We ran r2SCAN meta-GGA on VO2 (space group I41/amd) and found that its net magnetic moment μ is 0.33 Bohr magnetons per atom. When W2Fe3Si (space group P63/mmc) is calculated with r2SCAN meta-GGA, the net magnetic moment μ is 1.23 Bohr magnetons per atom. When a (0 0 1)-oriented surface of NiCu (space group C2/m, no. 12) (7.7-Å-thick slab) is calculated with DFT (PBEsol), the net magnetic moment μ is 0.11 Bohr magnetons per atom. When a (101̄0)-cut slab of Mn₂Fe₃Al₄ (film thickness ~14 Å, plane indexed on the ordered lattice, Ga replacing the outermost Al atoms) is calculated with DFT (PBEsol), the net magnetic moment μ is 0.91 Bohr magnetons per atom. We ran DFT (PBEsol) on Ni₈Au₃ (space group C2/m, no. 12) and found that its net magnetic moment μ is 0.38 Bohr magnetons per atom. We ran r2SCAN+D3(BJ) on Hf₄VS₈Se₂ (space group Cm, no. 8) and found that its net magnetic moment μ is 0.07 Bohr magnetons per atom. When Ba₂UCoO₆ (space group Fm3̄m, no. 225) is calculated with HSE06 hybrid DFT, the net magnetic moment μ is 0.30 Bohr magnetons per atom. We ran vdW-DF-C09 on Ca₂IrRhO₆ (space group C2/m, no. 12) and found that its net magnetic moment μ is 0.00 Bohr magnetons per atom. When a (0001)-oriented surface of VAu₃ (space group P6₃/mmc, no. 194) (4.6-Å-thick slab) is calculated with MS-PBEl (remark: not the ground state), the net magnetic moment μ is 0.77 Bohr magnetons per atom. When Cr2Ga2SeS5 (space group Cm) is calculated with rev-vdW-DF2, the net magnetic moment μ is 0.60 Bohr magnetons per atom. We ran HSE06 hybrid DFT on a (1 1 0)-oriented surface of Fe₂Pt₄Ni₃ (space group C2/m, no. 12) (10.2-Å-thick slab) and found that its net magnetic moment μ is 1.26 Bohr magnetons per atom. When the (100) surface of FeRhNi2 (space group I4/mmm) (3.6 Å film) is calculated with PBEsol+SOC, the net magnetic moment μ is 1.34 Bohr magnetons per atom. When a (0 0 1)-oriented surface of CrBr₂ (space group P4₂/mnm, no. 136) (9.4-Å-thick slab) is calculated with HISS, the net magnetic moment μ is 1.33 Bohr magnetons per atom. When a (1 1 0)-oriented surface of Fe₃CoNi (space group P4mm, no. 99) (3.5-Å-thick slab) is calculated with HSE06 hybrid DFT, the net magnetic moment μ is 2.48 Bohr magnetons per atom. When La₂MnGaO₆ (space group R3̄, no. 148) is calculated with v2-sregTM, the net magnetic moment μ is 0.40 Bohr magnetons per atom. When FePd₃Cu (space group C2/m, no. 12) is calculated with BEEF-vdW, the net magnetic moment μ is 0.73 Bohr magnetons per atom. We ran HSE06 hybrid DFT on a (1 0 0)-oriented surface of VPd₅ (space group Cmmm, no. 65) (3.8-Å-thick slab) and found that its net magnetic moment μ is 0.30 Bohr magnetons per atom. When a free-standing 2D crystal of MoVSe₂Te₂ (space group Pm, no. 6) (2L) is calculated with rVV10, the net magnetic moment μ is 0.13 Bohr magnetons per atom. When the (100) surface of RhCo2 (space group P4/nmm) (10.3 Å film) is calculated with HSE06 hybrid DFT, the net magnetic moment μ is 1.66 Bohr magnetons per atom. When a (1 0 1)-oriented surface of Hf₅Co₄Pd (space group P4/mmm, no. 123) (9.2-Å-thick slab) is calculated with DFT-LDA, the net magnetic moment μ is 0.11 Bohr magnetons per atom. When Ag2Fe2Rh8Al3Ga (space group I4/mmm) is calculated with MS1, the net magnetic moment μ is 0.59 Bohr magnetons per atom. When Mn2Co3Si (space group Cmmm) is calculated with HISS, the net magnetic moment μ is 1.73 Bohr magnetons per atom. We ran HSE03 on orthorhombic CuGeO₃ (remark: not the ground state) and found that its net magnetic moment μ is 0.20 Bohr magnetons per atom. We ran DFT-LDA on VPd₃ (space group Pm3̄m, no. 221) and found that its net magnetic moment μ is 0.31 Bohr magnetons per atom.